Computed values

| crystal | space group | system | theory | remark | result |
|---|---|---|---|---|---|
| Al5In2As6Sb | No. 160 | ε_biax = -2.25% in the (0001) plane, all other strains zero | MACE-MPA-0+D3(BJ) (machine-learned potential) | - | energy relative to the unstrained structure 14.00 meV/atom; direction-averaged in-plane stress σ_ip (positive for tension) -4.223 GPa |
| Mg2SeTe | No. 122 | ε_biax = +2.4% in the (001) plane, all other strains zero | r2SCAN | - | energy relative to the unstrained structure 9.426 meV/atom; direction-averaged in-plane stress σ_ip (positive for tension) 2.013 GPa |
| orthorhombic potassium niobium oxide | - | [001], [100] shear strain component = +3.38% | LDA | - | energy relative to the unstrained structure 4.106 meV/atom; stress in shear 3.166 GPa |
| Sn2OFBr | No. 67 | [010], [001] shear strain component = +1.8% | PBEsol | - | energy relative to the unstrained structure 0.287 meV/atom; stress in shear 0.267 GPa |
| Hg3Zn2Te5 | I-4m2 | +2.4% uniaxial strain along [001] | r2SCAN+D3(BJ) | - | energy relative to the unstrained structure 1.707 meV/atom; uniaxial normal stress (compression negative) 0.737 GPa |
| ZnMg3O4 | No. 65 | (001) in-plane biaxial strain of -1% | LDA | - | energy relative to the unstrained structure 2.287 meV/atom; direction-averaged in-plane stress σ_ip (positive for tension) -3.992 GPa |
| Mo2WO8 | No. 164 | (0001) in-plane biaxial strain of +3% | r2SCAN+rVV10 | doubtful | energy relative to the unstrained structure 11.53 meV/atom |
| half-Heusler IrTiSb | - | +2.4% axial strain along [110] at fixed cross-section | PET-OMAD-S+D3(BJ) (machine-learned potential) | - | energy relative to the unstrained structure 6.505 meV/atom; uniaxial normal stress (compression negative) 4.945 GPa |